Simulation summary

Tl2MnSiSe4 (I-42m), (100)-oriented surface, 7.9 Å slab | HSE06 (remark: not the ground state) | surface energy: 0.13 J/m2
Mg6InBi5 (P-1), (010)-oriented surface, 19.6 Å slab | r2SCAN | surface energy: 0.40 J/m2
CsCl-type CaPd (Pm-3m), (110)-oriented surface, 9.8 Å slab | r2SCAN | surface energy: 0.79 J/m2
Fr2Zn2Te3 (C2/m), (010)-oriented surface, 6.7 Å slab | PBEsol (remark: doubtful: the cell's symmetry or starting geometry may have kept it from a lower structure) | surface energy: 0.18 J/m2
Mg2Zn3S4Se (I-4m2), (100) surface, 7.8 Å film | r2SCAN | surface energy: 0.55 J/m2
TaPt (P4/nmm), (110)-oriented surface, 7.1 Å slab | PBEsol | surface energy: 2.23 J/m2
CdHg2Te3 (Cc), (010) surface, 13.8 Å film | HSE06 (remark: doubtful: it includes the strain energy of another functional's geometry) | surface energy: 0.18 J/m2
Ti4TaCo5 (P4/mmm), (110)-oriented surface, 8.2 Å slab | r2SCAN (remark: doubtful) | surface energy: 2.39 J/m2
LaPtRhGe2 (P4/nmm), (100)-oriented surface, 8.5 Å slab | PBEsol | surface energy: 1.40 J/m2
CaPdNiP2 (I-4m2), (100)-oriented surface, 4.0 Å slab | MACE-MPA-0 (machine-learned potential) | surface energy: 0.89 J/m2
La3Pd2Sn4 (C2/m), (010)-oriented surface, 4.7 Å slab | PET-OMat-S (machine-learned potential) | surface energy: 0.80 J/m2
Co4PdNi (Amm2), (010)-oriented surface, 3.8 Å slab | EAM (force field) | surface energy: 2.11 J/m2